Computed values

Calculations on BaCa2SrNb2O9 (P-3m1) with r2SCAN+D3(BJ) yield an average electron effective mass of 0.82 m₀.
Calculations on Pb5Te3SSe (Cm) with r2SCAN meta-GGA (remark: doubtful) yield an average electron effective mass of 0.20 m₀.
Calculations on HgZnSe2 (mercury zinc selenide) (I-42d) with r2SCAN meta-GGA yield an average electron effective mass of 0.05 m₀.
With HSE06 hybrid DFT, we obtain for Cd2HgS2Te (P3m1) (remark: doubtful: the gap is so narrow that the bands may be inverted) an average electron effective mass of 0.06 m₀.
With r2SCAN meta-GGA, we obtain for Sr6SnO8 (strontium tin oxide) (Fm-3m) an average electron effective mass of 0.40 m₀.
With r2SCAN meta-GGA, we obtain for Ga2Al2As3Sb (Cmm2) an average electron effective mass of 0.10 m₀.
Calculations on AuCNS (R3m) with r2SCAN meta-GGA yield an average electron effective mass of 0.52 m₀.
With GGA-PBEsol, we obtain for Cs2RbKF4 (cesium rubidium potassium fluoride) (P2/m) an average electron effective mass of 0.44 m₀.
Calculations on PbCaS2 (R-3m) with PBEsol+D3 yield an average electron effective mass of 0.26 m₀.
With GGA-PBEsol, we obtain for MgCd4ZnSe6 (magnesium cadmium zinc selenide) (P3m1) an average electron effective mass of 0.08 m₀.
With OFR2, we obtain for NaLuTe2 (R-3m) an average electron effective mass of 0.43 m₀.
Calculations on Mg2HgZn5Te8 (P3m1) with PBEsol+D3(BJ) yield an average electron effective mass of 0.09 m₀.
With HLE17, we obtain for Zn4Bi2IBr (I-4) an average electron effective mass of 0.06 m₀.
With DFT-LDA, we obtain for HfTi3N4Br4 (Pm) an average electron effective mass of 1.37 m₀.
With v2-sregTM, we obtain for Cu2SiS2Se (Imm2) an average electron effective mass of 0.34 m₀.
Calculations on GaAlB2N4 (R3m) with mBEEF yield an average electron effective mass of 0.42 m₀.
Calculations on MgZrIrGa intermetallic (F-43m) with GGA-PBEsol yield an average electron effective mass of 1.45 m₀.
Calculations on Al5NP3As (Imm2) with HSE06 hybrid DFT yield an average electron effective mass of 0.33 m₀.
Calculations on Ga2SiSe (I-42d) with DFT-LDA (remark: doubtful) yield an average electron effective mass of 0.07 m₀.
With DFT-LDA, we obtain for AuAlS2 (gold aluminum sulfide) (P63/mmc) an average electron effective mass of 0.29 m₀.
With rVV10, we obtain for ZrTiO4Br4 (C2) (remark: doubtful) an average electron effective mass of 4.68 m₀.
With WC, we obtain for Y2OH4 (R-3m) an average electron effective mass of 0.91 m₀.
Calculations on CsLuSSe (R3m) with r2SCAN meta-GGA yield an average electron effective mass of 0.48 m₀.
Calculations on Ca3PbF8 (calcium lead fluoride) (Pm-3m) with r2SCAN meta-GGA yield an average electron effective mass of 1.10 m₀.
Calculations on KSr2O6I (R-3) with DFT-LDA yield an average electron effective mass of 0.63 m₀.
With vdW-DF-cx, we obtain for HfSnPtS6 (hafnium tin platinum sulfide) (P312) an average electron effective mass of 1.01 m₀.
Calculations on NaAgCl2 (sodium silver chloride) (P-4m2) with MGGAC yield an average electron effective mass of 0.44 m₀.
Calculations on La4Te2Se2H3F (Cm) with GGA-PBEsol yield an average electron effective mass of 0.29 m₀.
With rev-vdW-DF2, we obtain for PbSi6C7 (I-4m2) an average electron effective mass of 0.33 m₀.
With HSE06 hybrid DFT, we obtain for Ag2CdZrS4 (I-42m) an average electron effective mass of 0.82 m₀.
With TASK, we obtain for BaMg3Se4 (barium magnesium selenide) (P63/mmc) an average electron effective mass of 0.82 m₀.
Calculations on Mg2Sn2GeO8 (C2) with GGA-PBEsol yield an average electron effective mass of 0.30 m₀.